CdZnTe2 in R3m, neutral Te-on-Cd antisite (site 4 of 4), 48-atom cell, from the pure elements
functional: PBEsol+D3(BJ)
remark: doubtful: it includes the strain energy of another functional's geometry
E_f: 2.0 eV

tantalum niobium carbide (Ta₄Nb₂C₃) in #157, neutral interstitial Ta (Taᵢ), 27-atom supercell, referenced to the pure elements
functional: PET-OMat-S (machine-learned potential)
E_f: 8.3 eV

La₈P₃Se₅ in #166, neutral Se on the P site (SeP), 32-atom supercell, referenced to the pure elements
functional: r2SCAN+rVV10
remark: doubtful: it includes the strain energy of another functional's geometry
E_f: -0.6 eV

CaPdAlSi2 in I-4m2, neutral Pd vacancy, 45-atom cell, from the pure elements
functional: vdW-DF-cx
remark: doubtful: it includes the strain energy of another functional's geometry
E_f: 2.3 eV

La-Sc-Ni compound LaScNi₄ in #216, neutral La-site vacancy (VLa), 24-atom supercell, referenced to the pure elements
functional: PET-OMat-S (machine-learned potential)
E_f: 0.4 eV

barium silver bismuth sulfide (BaAgBiS₃) in #11, neutral Ag-site vacancy (VAg), 24-atom supercell, referenced to the pure elements
functional: PBEsol
E_f: 0.8 eV

Au6Cu2Ga in C2/m, neutral Au-on-Cu antisite, 36-atom cell, from the pure elements
functional: PBEsol
E_f: 0.2 eV

YMn2B2 in I4/mmm, neutral Mn vacancy, 25-atom cell, from the pure elements
functional: r2SCAN+rVV10
E_f: 2.9 eV